First-principles data

Q: What does r2SCAN+rVV10 give for a substrate-free Hf0.5Zr0.5O2 film with a thickness of 2 cation layers, cut parallel to the (111) plane of the polar Pca21 crystal (P ∥ c, alt. Hf/Zr planes, O swapped for 2 F on both sides, 4× per side per 45 Å²) (remark: not checked against measurements; it may have no barrier to the lower form; only metastable)?
A: The mean bond length of F bound to 3 cations (inside the film) is 2.31 Å and the mean Bader charge of F bound to 3 cations (inside the film) is -0.81 e.

Q: What does r²SCAN give for polar orthorhombic (Pca21) ZrO2 with Mg on 3.12% of the cation sites and W on 3.12% of the cation sites (stress-free, one quasi-random Zr30MgWO64 cell) (remark: not checked against measurements)?
A: The a is 5.283 angstrom, the lattice parameter b is 5.062 angstrom and the unit-cell edge c is 5.091 angstrom.

Task: estimate the r2SCAN + one-dimensional multiphonon theory with HSE06 coupling result for Bi on the Hf site (Bi_Hf) in monoclinic HfO2 (P21/c, monoclinic) (spin magnetic moments of 0 and 1 μB in charge states +1 and 0, respectively) (remark: one charge is never the lowest (negative U); the host also self-traps holes; other routes probably dominate; depends on where the coupling is taken; such values missed their lab check badly, and real capture can be far faster).
Answer: direct multiphonon-emission cross section for valence-band hole capture at room temperature, q = 0 1.6e-17 cm²

Task: estimate the HSE06 result for a Ga interstitial (Ga_i) in Si (ground-state configuration in each charge state).
Answer: E_f(strained) − E_f(unstrained) for q = +1 at EF = E_VBM, hydrostatic ΔV/V0 = -1.5% 139 meV, E_f(strained) − E_f(unstrained) for q = +1 at EF = E_VBM, hydrostatic ΔV/V0 = +1.5% -135 meV, strain-induced shift in formation energy under -2% in-plane biaxial strain on (001), q = +1, EF = E_VBM 316 meV, strain-induced shift in formation energy under +2% in-plane biaxial strain on (001), q = +1, EF = E_VBM -70 meV, ΔEf (q = +1, EF = E_VBM) at -1% strain under uniaxial stress along [110] 125 meV and ΔEf (q = +1, EF = E_VBM) at +1% strain under uniaxial stress along [110] -17 meV

Q: What does r2SCAN ΔSCF on r2SCAN+rVV10 geometries give for a Sn atom (bonded to Ni of the surface) of intact adsorbed SnCl4 on bare, unpassivated (110) NiAl (areal coverage of 1.08 per square nanometer) (remark: its lab check passed, but had no case like this; partly dissociated, with a bond stretched by over 18%; its calibration, in a metal, may not carry over; at best metastable, as a reacted form is lower)?
A: The Fermi-referenced Sn 3d5/2 XPS binding energy calibrated to a single measured peak is 485.66 eV.

Q: What does RPBE//rev-vdW-DF2 give for the reaction of adsorbed NH3 with adsorbed I to give adsorbed NH2 and HI on the Si-terminated hexagonal MoSi2(10-11) surface (remark: not checked against measurements; the surface itself rearranges)?
A: The reaction energy at infinite separation of the adsorbed species is 0.86 eV.

Task: estimate the PBE0-D3(BJ) result for gaseous NHNH.
Answer: permanent electric dipole moment 0.00 D, highest occupied molecular orbital energy -7.08 eV, calculated E_LUMO − E_HOMO 5.53 eV, zero-point vibration energy 75.3 kJ mol⁻¹ and standard absolute entropy, 298 K 218 J/(mol K)

Task: estimate the r²SCAN result for a Ru interstitial (Ru_i) in rutile TiO2 (remark: the spin is unsure; a lower state may be missing).
Answer: m_loc(Ru), q = +6, PAW-sphere projection 1.36 μB, m_loc(Ru), q = +5, PAW-sphere projection 1.96 μB, m_loc(Ru), q = +4, PAW-sphere projection 1.45 μB and m_loc(Ru), q = +3, PAW-sphere projection 0.80 μB

Q: What does DD-RSH-CAM give for interstitial C in zinc-blende GaP (F-43m)?
A: The nearest-neighbor C-P distance (charge state +1) is 1.75 angstrom, the nearest-neighbor C-P distance (charge state 0) is 1.75 angstrom, the nearest-neighbor C-P distance (charge state -1) is 1.74 angstrom and the nearest-neighbor C-P distance (charge state -2) is 1.79 angstrom.

Task: estimate the HSE06 on r2SCAN geometries result for an O atom (bonded to 2 In and 1 Ga; 3.18 Å from the defect) at an O vacancy (charge +2; the missing O was bonded to 2 In and 1 Ga; nearest metals In at 2.2 Å, Ga at 2.3 Å, In at 2.6 Å, In at 3.0 Å and Ga at 3.4 Å) in amorphous indium gallium zinc oxide with an atomic ratio of In:Ga:Zn = 3:2:1 (remark: such values missed their lab check; a learned potential made the glass).
Answer: oxygen-17 quadrupolar coupling C_Q 4.38 MHz

Q: What does TASK give for near-interface oxygen vacancy in a-SiO2/a-InGaZnO4 (2.2 angstroms inside the InGaZnO4 (amorphous) from interface 1) (remark: one site in one model; a metastable level in HSE06; the same calculation in HSE06 missed its lab check)?
A: The (+1/0) charge transition level above the VBM of amorphous InGaZnO4 is 1.12 eV.

Q: What does r2SCAN+rVV10 give for a rutile cell of 8 TiO2 formula units with 2 Ti replaced with Sc and 1 O atom removed (most energetically favorable configuration examined, (101) film epitaxially constrained to the IrO2 lattice, symmetry P1, ideal rutile parent-cell axes) (remark: this method missed its lab check; r2SCAN+rVV10 missed a lab check of how strain shifts anatase's soft mode; undoped rutile TiO2 comes out much too soft)?
A: The soft-mode frequency (E ∥ a) is 224 cm-1, the b-axis soft-mode frequency is 224 cm-1, the soft-mode frequency (E ∥ c) is 270 cm-1, the soft-mode dielectric strength normalised to the sum over all polar phonons (E ∥ a) is 0.19, the fractional soft-mode contribution to ε_ion along b is 0.20 and the c-axis soft-mode contribution normalized to the c-axis ionic dielectric constant is 0.16.

Q: What does LAK on r2SCAN geometries give for an In atom (bonded to 5 O; 3.52 Å from the defect) at interstitial H (charge -1; as a hydroxyl; nearest metals In at 2.3 Å, Zn at 2.4 Å, In at 2.6 Å, In at 2.7 Å and In at 3.4 Å) in amorphous indium gallium zinc oxide with an atomic ratio of In:Ga:Zn = 4:1:1 (remark: such values missed their lab check, which had only other elements; a learned potential made the glass; it may ionize in a larger cell; metals trap two of the electrons, and in HSE06 such forms are almost never as stable as charge +1; includes a lasting rearrangement of the glass)?
A: The C_Q(¹¹⁵In) is -104 MHz.

Q: What does r2SCAN-D4/SMD//B3LYP-D4 with 12 explicit outer waters give for the reaction [Mn(NH3)3(H2O)3]²⁺ ⇌ [Mn(NH3)3(OH)(H2O)]⁺ + H2O + H⁺ in aqueous solution (remark: the same calculation in ωB97M-V/SMD missed its lab check; the method's mean absolute error on like measurements is 2.6 log units)?
A: The acid dissociation constant (pKa) at 25 °C is 7.3.

Q: What does PBEsol on HSE06 geometries give for Mn on the Si site (Mn_Si) in 4H-SiC (polytype: 4H, defect charge: -2, total spin: 5/2, Si site: hexagonal, approx. defect point group: C3v)?
A: The total carbon spin population is 0.59 electrons, the total manganese spin population is 3.93 electrons and the total silicon spin population is 0.48 electrons.

Task: estimate the HSE06-D3(BJ)//r2SCAN+rVV10 with a ωB97M-V cluster correction result for the reaction Si2H6(g) → SiH3* + SiH3* (dissociative adsorption) at the two atoms of one dimer (bare Ge and bare Ge) on otherwise chlorine-covered germanium (001)-(2×1) surface (A = 2.56 nm² per surface cell) (remark: not checked against measurements).
Answer: adsorption energy before reaction (negative if bound) -1.03 eV and reaction energy relative to the separated reactants -2.37 eV

Task: estimate the LDA result for Er-doped rocksalt GaN with 4.17% of the cation sites substituted (cell and ions relaxed to zero stress, single Ga46Er2N48 SQS cell) (remark: the same calculation in r2SCAN+rVV10 missed its lab check).
Answer: total energy difference with respect to the wurtzite phase 803.3 meV per formula unit

Task: estimate the r2SCAN+rVV10 result for a shorted metal-ferroelectric-metal structure of Pca2_1 Hf0.5Zr0.5O2(111) with Ru(0001) as top and bottom electrodes (6 cation planes thick, ordered alloy, hcp Ru strained to fit the film, abrupt single-domain model, polarization counted from cubic fluorite, with 1/4 O added for each outermost cation at its top interface, polarized away from the top interface, planes counted from the interface that the polarization points away from) (remark: not checked against measurements).
Answer: polar cation–anion off-centring along the film normal in cation layer 1 0.18 angstrom, polar cation–anion off-centring along the film normal in cation layer 2 0.18 angstrom, polar cation–anion off-centring along the film normal in cation layer 3 0.18 angstrom, polar cation–anion off-centring along the film normal in cation layer 4 0.18 angstrom, polar cation–anion off-centring along the film normal in cation layer 5 0.18 angstrom and polar cation–anion off-centring along the film normal in cation layer 6 0.23 angstrom

Q: What does HSE06 give for amorphous indium gallium zinc oxide (In:Ga:Zn = 1:4:1 in atomic ratio) with interstitial hydrogen (mean over 8 sites with 1 Ga + 1 Zn around the site, Fermi level at the conduction band minimum, against ½H2) (remark: a learned potential made the glass; not checked against measurements)?
A: The formation energy in charge state -1 (hydride configurations only for charge -1) is 0.79 eV.

Task: estimate the rev-vdW-DF2 result for SiBr3CH3(a) → SiBr2CH3(a) + Br(a) on the Mo(110) facet (remark: this method missed its lab check; further bonds break past the saddle).
Answer: activation energy from the adsorbed reactant 0.01 eV and transition-state level on the energy profile, with the gas-phase reactant as zero -1.01 eV

Q: What does HSE06 on r2SCAN geometries give for 3C-SiC (F-43m) with P on 3.7% of the Si sites (1.8×10²¹ cm⁻³) (periodic array of neutral dopants, at the undoped r2SCAN lattice, no spin-orbit coupling) (remark: this method missed its lab check)?
A: The calculated dopant-induced band-gap change ΔEg between host-derived band edges is -0.078 eV.

Q: What does r²SCAN give for monoclinic β-Ga2O3 (C2/m) with 1.67% of the O atoms replaced by H (9.5×10²⁰ cm⁻³) (periodic neutral impurity centers of Cs symmetry, first shell of 3 Ga with 1 in tetrahedral coordination, pristine r2SCAN lattice vectors, non-SOC calculation) (remark: the same calculation in HSE06 missed its lab check; another form is close in energy, and other methods may prefer it)?
A: The rigid-band blue shift of the absorption edge of the undoped host at the same electron density is 1.048 eV, the electron effective mass from the plasma frequency (undoped host, rigid bands, same n) is 0.426 m₀ and the unscreened plasma energy Ep for an equal density of conduction electrons in the frozen band structure of the undoped crystal is 1.76 eV.

Q: What does DD-RSH-CAM give for Pt on Ga's site in beta-Ga2O3 (C2/m) (on the 4i site with 6 O neighbours at a mean 2.00 Å)?
A: The nearest-neighbor Pt-O distance (charge state 0) is 2.00 angstrom, the platinum displacement from the lattice site in the 0 charge state is 0.07 angstrom, the nearest-neighbor Pt-O distance (charge state -1) is 2.00 angstrom and the platinum displacement from the lattice site in the -1 charge state is 0.06 angstrom.

Q: What does r2SCAN-D4//PBE0-D3(BJ) give for the gas-phase reaction TaCl4(NEtMe) → TaCl4(NHMe) + C2H4 (remark: not checked against measurements)?
A: The enthalpy of reaction at 298 K is 88.7 kJ mol⁻¹.

Q: What does PBE0-D3(BJ) give for the gas-phase reaction V(OiPr)4 → V(OiPr)3 + OiPr?
A: The V-L bond length in the reactant (L = leaving ligand, bound through O) is 1.785 angstrom, the total Mayer-Wiberg bond order to the leaving ligand is 0.90, the relaxed force constant of the bond that breaks is 367 N/m, the sum of Bader atomic charges over the leaving ligand in the reactant is -0.55 e and the electronic dissociation energy to unrelaxed fragments is 407 kJ mol⁻¹.

Task: estimate the ωB97M-V//ωB97X-D3(BJ) result for gaseous AlHI (name: hydridoiodoaluminium).
Answer: ΔE for cation relaxation from the neutral equilibrium structure -0.87 eV and energy of the optimised anion relative to the vertically formed anion -0.55 eV

Q: What does ωB97M-V//ωB97X-D3(BJ) give for gaseous IrO(OH)2 (name: dihydroxooxoiridium)?
A: The Ir 5d contribution to the orbital from which the electron is removed in vertical ionisation is 55 %, the O 2p contribution to the orbital from which the electron is removed in vertical ionisation is 43 % and the rms radius of the hole orbital for vertical ionization is 1.3 angstrom.

Task: estimate the RPBE + dilute-defect thermodynamics result for Al2 Ti1 (Cmmm, orthorhombic) (0.2 atomic percent excess titanium, in the setting with a shorter than b) (remark: the same calculation in r2SCAN missed its lab check on diffusion in compounds; a lower path may exist).
Answer: c-axis effective activation energy for diffusion mediated by Ti vacancies at 300 °C, E_f + Em 4.96 eV and effective Ea of diffusion by the divacancy mechanism at 300 °C, c direction, sum of formation and migration energies 4.67 eV

Task: estimate the DD-PBE0 on HSE06 geometries result for the Fe-vacancy pair (Fe_Ga–V_Ga) in Ga1 N1 (charge -2, spin 3, about C1 symmetry, nucleus: N with 1 Fe at 1.84 Å and 2 Ga at 1.86 to 1.87 Å, 1.84 Å from the atom with the most spin) (remark: the sign means little, as η is near 1).
Answer: ¹⁴N nuclear quadrupole coupling constant 1.17 MHz

Q: What does harmonic transition-state theory on optB88-vdW//rev-vdW-DF2 give for CH2C(CH2)OH(a) → CH2C(CH)OH(a) + H(a) on the Ni(111) facet (remark: the same calculation in rev-vdW-DF2 missed its lab check on barriers)?
A: The log10 k_fwd (s⁻¹) at 200 °C is 8.1, the log10 k_fwd (s⁻¹) at 300 °C is 9.0, the log10 k_fwd (s⁻¹) at 400 °C is 9.6 and the log10 kb (s⁻¹ per site, unit coverages) at 300 °C is 7.9.

Task: estimate the ωB97M-V//r2SCAN+rVV10 result for the reaction O-H* + SiMe3Cl + pyridine → O-SiMe3* + pyridine·HCl (first ligand exchange) on hydroxylated α-cristobalite SiO2(101) with 4.9 single silanols per nm² (A = 1.63 nm² per surface cell) (remark: not checked against measurements).
Answer: coadsorption energy of the two molecules prior to reaction (negative when bound) -1.40 eV, overall reaction energy, from separated reactants to separated products -0.61 eV, reaction energy from separated reactants to separated products, best site found -0.72 eV, ΔE_rxn from the separated reactants to the adsorbed products, prior to desorption -1.72 eV and E_des (product) 1.11 eV

Task: estimate the PBE0-D3(BJ) on r2SCAN+rVV10 geometries result for one Xe atom in amorphous SiO2 with one OH group to six Si (modelled as Si36O75H6) (at one cell's lowest site, centred 3.49 Å from the nearest atom of the undisturbed glass, closest contact Xe to O 3.56 Å) (remark: not checked against measurements; the glass is a bond-switching model).
Answer: incorporation energy relative to the isolated gas species (negative if bound) -0.45 eV